Calculated properties

LAK gives Ta2NbOs3Rh6 (space group C2/m) (remark: doubtful: it includes the strain energy of another functional's geometry) an E_mix (ref. TaOsRh₂ and NbOsRh₂, both P4/mmm) of 0.014 meV/atom.